Computed values

When Fe(Al) in corundum (Al₂O₃) is calculated with DD-RSH-CAM, the shortest Fe–O bond length, q = 0 is 1.93 angstrom, the off-centre displacement of the Fe atom at charge 0 is 0.05 angstrom, the shortest Fe–O bond length, q = -1 is 1.95 angstrom, the off-centre displacement of the Fe atom at charge -1 is 0.11 angstrom, the shortest Fe–O bond length, q = -2 is 2.02 angstrom and the off-centre displacement of the Fe atom at charge -2 is 0.22 angstrom.

When Feᵢ in tetragonal HfO₂ in P4₂/nmc, #137 is calculated with DD-RSH-CAM, the shortest Fe–O bond length, q = +6 is 1.79 angstrom, the shortest Fe–O bond length, q = +5 is 1.89 angstrom, the shortest Fe–O bond length, q = +3 is 1.93 angstrom, the shortest Fe–O bond length, q = +2 is 1.98 angstrom, the shortest Fe–O bond length, q = +1 is 2.11 angstrom and the shortest Fe–O bond length, q = 0 is 2.09 angstrom.

When Fe(Ga) in α-Ga₂O₃ in R3̄c, #167 is calculated with DFT (r2SCAN), the shortest Fe–O bond length, q = +2 is 1.81 angstrom, the off-centre displacement of the Fe atom at charge +2 is 0.12 angstrom, the shortest Fe–O bond length, q = 0 is 1.93 angstrom, the off-centre displacement of the Fe atom at charge 0 is 0.03 angstrom, the shortest Fe–O bond length, q = -1 is 1.98 angstrom and the off-centre displacement of the Fe atom at charge -1 is 0.05 angstrom.